| Crystal | Space group | Case | Method | Result |
|---|---|---|---|---|
| MgRhSi2 | Cmcm | (010) surface, 8.9 Å film | DFT (r2SCAN) | density of states within about 0.2 eV of the Fermi level 0.309 states/eV per atom |
| VW2Ge3Si3 | I4mm | (110) surface, 6.8 Å film | hybrid DFT (HSE06) | work function 4.3 eV |